With r2SCAN+D3(BJ), we obtain for an ultrathin sheet of monoclinic Mg$_{2}$VBr$_{6}$ (C2/m) (2 ML) a largest spin moment on one atom of 2.664 μB.
With DFT (PBEsol), we obtain for tin replacing silicon in orthorhombic MgSiN$_{2}$ (1 of 8 replaced) (remark: doubtful: the cell isn't fully relaxed) a substitution energy of 3.97 eV.
Calculations on tin replacing silicon (site 2 of 2) in trigonal Pd$_{2}$Si (P31m) (1 of 9 replaced) with r2SCAN meta-GGA yield a density of states within about 0.4 eV of the Fermi level of 0.206 states/eV per atom.
Calculations on the trigonal NiAgCu$_{4}$ (10$\bar{1}$0) surface (P$\bar{3}$m1) (4.5 Å thin film) with r2SCAN meta-GGA yield a work function of 4.54 eV.
With r2SCAN+SOC, we obtain for a neutral calcium monovacancy (20-fold site) in monoclinic Ca$_{3}$Pt$_{6}$PdB$_{2}$ (C2/m) (vs. pure elements, 36 atoms/cell) (remark: doubtful: it includes the strain energy of another functional's geometry) a defect formation energy of 3.02 eV.
Calculations on rhombohedral CaBi$_{2}$RuO$_{6}$ (R3) with r2SCAN+rVV10 yield a density of states within about 0.4 eV of the Fermi level of 0.291 states/eV per atom, a spin polarisation near the Fermi level of -98.77 % and a largest spin moment on one atom of 1.229 μB.
With r2SCAN meta-GGA, we obtain for a (11$\bar{2}$0)-oriented slab of LaTaSi$_{3}$ (~9 Å thick, indexed on the ordered crystal's axes, outermost Si replaced by Ga) a density of states within about 0.2 eV of the Fermi level of 0.557 states/eV per atom.
With HSE06 hybrid DFT, we obtain for LaPd2GaGe (P4/nmm) (remark: doubtful: it includes the strain energy of another functional's geometry) an energy of formation of -1.00 eV/atom.
With DFT (PBEsol), we obtain for tetragonal V$_{2}$CrCo (P4/mmm) (remark: without LO-TO splitting) a top optical phonon of 336 cm-1.
With DFT (PBEsol), we obtain for Rb2AuBi (Cmcm) a bulk modulus of 15 GPa.
Calculations on a neutral platinum monovacancy (site 3 of 3) in trigonal HfPt$_{3}$Se$_{5}$Te$_{3}$ (P3m1) (periodic cell with 36 atoms) with HSE06+D3(BJ) yield a density of states within about 0.4 eV of the Fermi level of 0.259 states/eV per atom.
With DFT (PBEsol), we obtain for monoclinic Co$_{2}$Ni$_{3}$Al$_{5}$ (C2/m) a density of states within about 0.4 eV of the Fermi level of 0.591 states/eV per atom.